A nanosheet of monoclinic ordered Sn0.5Ge0.5Se0.75Te0.25 in Pm, no. 6 (2 layers) was studied in optB88-vdW (remark: doubtful), where its EA equals 3.8 eV.

A (11-20)-oriented surface of trigonal ordered ZnS0.75Se0.25 in P3m1, no. 156 (9.5 Å film) was studied in PBE+D3, where its EA equals 3.4 eV.

Within PBE, a sheet of TiSSe in P63mc (1 layer) is found to have an EA of 5.7 eV.

A (0 1 0)-oriented surface of monoclinic VTaO5 in P21/m, no. 11 (5.6 Å film) was studied in PBEsol, where its EA equals 4.8 eV.